3R beta-CuCNS (R3m), Te substituting for Cu, 1 in 8 by TM (remark: doubtful: differences from other cells or methods may come from unequal k-meshes, smearings or other settings) → highest spin magnetic moment among all atomic sites 0.400 μ_B
(0001)-oriented Ca₃InN₃ surface (P6₃/m, hexagonal), 5.0 Å slab by HISS+SOC → ionization energy 4.74 eV
MgPt₃ (Cmmm, orthorhombic), substitutional lithium on the magnesium site (Li_{Mg}), 1/8 substitution by DFT-r2SCAN → density of states within about 0.4 eV of the Fermi energy 0.645 states/eV per atom
Sc3Se (I-4), (110) surface, 7.8 Å film by HISS (remark: doubtful: the result may have an error that comes from the set-up or the analysis) → vacuum work function 2.71 eV
RhCo4Al5 (P4/mmm) by DFT-PBEsol → second-order elastic constant C33 326.4 GPa, second-order elastic constant C44 143.5 GPa, ν (Hill average) 0.254, polycrystalline longitudinal elastic wave velocity vl 7.227 km s⁻¹, transverse wave speed cT in a polycrystalline solid 4.153 km s⁻¹, Debye temperature (elastic) 605.8 K
Sc₂Hf₂Co₃ (R-3m, rhombohedral) by WC (remark: doubtful: it includes the strain energy of another functional's geometry) → heat of formation -0.30 eV per atom
Ti₃Pd₅ (P4/mmm, tetragonal), substitutional cadmium on the palladium site (Cd_{Pd}) (next to 2 Pd and 8 Ti), 1/20 substitution by r2SCAN+D3(BJ)-ATM → substitutional energy 1.08 eV
Cu3Au-type Pt₃Sn, substitutional silver on the platinum site (Ag_{Pt}), 1/24 substitution by DFT-r2SCAN → density of states within about 0.4 eV of the Fermi energy 0.265 states/eV per atom
SrPdSb (I41md), La substituting for Sr, 1 in 10 by r2SCAN+D3(BJ) → substitutional energy -0.70 eV
Ni2Ge3O8 (C2/m), (110) surface, 9.8 Å film by DFT-r2SCAN → highest spin magnetic moment among all atomic sites 1.679 μ_B
PdNi6 (R-3m) by DFT-PBEsol → bulk elastic modulus 223 GPa
(10-11)-oriented Sc₄HfAl₂ surface (R-3m, rhombohedral), 8.2 Å slab by MS0 → computed band gap 0.00 eV
(001)-oriented NiCu₈ surface (I4/mmm, tetragonal), 5.3 Å slab by DFT-r2SCAN → mean nearest-neighbor separation 2.477 angstrom, slab thickness between the outermost nuclei 3.518 angstrom, minimum atomic pair distance r_min 2.461 angstrom
V3S4 (P63/m), Te substituting for S (4-fold site), 1 in 16 by DFT-HSE06 (remark: doubtful: it includes the strain energy of another functional's geometry) → substitutional energy 1.47 eV
TaRhNiZn (I-4m2, tetragonal) by PET-OMat-S (machine-learned potential) → heat of formation -0.39 eV per atom
ZnIn₆SiN₈ (P-42m, tetragonal), substitutional antimony on the silicon site (Sb_{Si}), 1/4 substitution by SOGGA (remark: doubtful) → net spin magnetic moment per cell 0.479 μ_B, highest spin magnetic moment among all atomic sites 0.019 μ_B